{"compound": "NiF3", "space_group": "C2/c", "method": "r2SCAN+U fit to orders, mean field", "MFA Curie temperature from a fit to different magnetic orderings [K]": 278}
{"compound": "CoMn2O4", "space_group": "I4_1/a", "system": "transition: Curie", "method": "r2SCAN+U fit to orders, mean field", "MFA Curie temperature from a fit to different magnetic orderings [K]": 168}
{"compound": "MnO2", "space_group": "P2/m", "system": "transition: Curie", "method": "r2SCAN+U fit to orders", "MFA Curie temperature from a fit to different magnetic orderings [K]": 168, "θ_CW (fit to energies of magnetic configurations) [K]": 70, "lab value": "MnO2 (phase not stated): Curie-Weiss temperature -480 K"}
{"compound": "YMo3O6", "space_group": "R3", "system": "transition: Curie", "method": "r2SCAN+U fit to orders, mean field", "MFA Curie temperature from a fit to different magnetic orderings [K]": 422}